{"formula": "tetragonal Lu-Fe-In-Ga compound Lu8Fe2InGa5", "sg": "I4/mmm", "xc": "PET-OMat-S (machine-learned potential)", "elastic constant C44 [GPa]": 49.03, "Poisson's ratio (Hill average)": 0.276, "longitudinal speed of sound in a polycrystal [km/s]": 3.525, "transverse speed of sound in a polycrystal [km/s]": 1.962, "elastic Debye temperature [K]": 236.4}
{"formula": "tetragonal Mg-Sc compound Mg5Sc3", "sg": "I4/mmm", "xc": "MACE-MPA-0 (machine-learned potential)", "elastic constant C44 [GPa]": 45.58, "Poisson's ratio (Hill average)": 0.270, "longitudinal speed of sound in a polycrystal [km/s]": 5.961, "transverse speed of sound in a polycrystal [km/s]": 3.346, "elastic Debye temperature [K]": 390.4}
{"formula": "trigonal Mg3Se5TeZn3", "sg": "P3m1", "xc": "PET-OMat-S+D3(BJ) (machine-learned potential)", "elastic constant C44 [GPa]": 14.65, "Poisson's ratio (Hill average)": 0.343, "longitudinal speed of sound in a polycrystal [km/s]": 4.210, "transverse speed of sound in a polycrystal [km/s]": 2.060, "elastic Debye temperature [K]": 234.9}
{"formula": "tetragonal Cl4Xe", "sg": "I4/m", "case": "at 4 GPa", "xc": "r2SCAN+D3(BJ)", "elastic constant C44 [GPa]": 0.10}
{"formula": "tetragonal Ba-Ag-Ga compound BaAgGa6", "sg": "P4/mmm", "xc": "PET-OMat-S (machine-learned potential)", "elastic constant C44 [GPa]": 19.88, "Poisson's ratio (Hill average)": 0.317, "longitudinal speed of sound in a polycrystal [km/s]": 3.449, "transverse speed of sound in a polycrystal [km/s]": 1.787, "elastic Debye temperature [K]": 212.5}
{"formula": "SrHfTeO6", "sg": "P312", "case": "on the lattice of SrPtTeO6", "xc": "SevenNet-l3i5 (machine-learned potential)", "elastic constant C44 [GPa]": 36.72, "Poisson's ratio (Hill average)": 0.322, "longitudinal speed of sound in a polycrystal [km/s]": 5.007, "transverse speed of sound in a polycrystal [km/s]": 2.565, "elastic Debye temperature [K]": 348.9}
{"formula": "tetragonal ordered Sn0.5Ge0.5Te", "sg": "P4/mmm", "xc": "SevenNet-l3i5 (machine-learned potential)", "elastic constant C44 [GPa]": 14.54, "Poisson's ratio (Hill average)": 0.248, "longitudinal speed of sound in a polycrystal [km/s]": 3.673, "transverse speed of sound in a polycrystal [km/s]": 2.127, "elastic Debye temperature [K]": 225.6}
{"formula": "tetragonal Mn-Ni-Al compound MnNi5Al", "sg": "P4/mmm", "xc": "r²SCAN", "remark": "not the ground state; doubtful", "elastic constant C44 [GPa]": 93.43, "Poisson's ratio (Hill average)": 0.348, "longitudinal speed of sound in a polycrystal [km/s]": 5.513, "transverse speed of sound in a polycrystal [km/s]": 2.664, "elastic Debye temperature [K]": 388.7}
{"formula": "rhombohedral SbSeTeTl", "sg": "R3m", "xc": "PET-OMAD-S (machine-learned potential)", "elastic constant C44 [GPa]": 28.11, "Poisson's ratio (Hill average)": 0.265, "longitudinal speed of sound in a polycrystal [km/s]": 2.694, "transverse speed of sound in a polycrystal [km/s]": 1.524, "elastic Debye temperature [K]": 162.7}
{"formula": "tetragonal thallium copper selenide (TlCuSe)", "sg": "P4/nmm", "xc": "r2SCAN+rVV10", "elastic constant C44 [GPa]": 5.34, "Poisson's ratio (Hill average)": 0.394}
{"formula": "AgNiSn", "sg": "F-43m", "xc": "GGA-PBEsol", "elastic constant C44 [GPa]": 24.92, "Poisson's ratio (Hill average)": 0.388, "longitudinal speed of sound in a polycrystal [km/s]": 4.080, "transverse speed of sound in a polycrystal [km/s]": 1.745, "elastic Debye temperature [K]": 225.0}
{"formula": "tetragonal AsCaLi2P", "sg": "I4mm", "xc": "PET-MAD-S 1.6 (machine-learned potential)", "elastic constant C44 [GPa]": 45.66, "Poisson's ratio (Hill average)": 0.153, "longitudinal speed of sound in a polycrystal [km/s]": 6.060, "transverse speed of sound in a polycrystal [km/s]": 3.879, "elastic Debye temperature [K]": 483.5}